First-principles data

According to r2SCAN meta-GGA, Zn₃MnSe₄ (I4̄2m) has a magnetic moment of 0.00 μB per atom.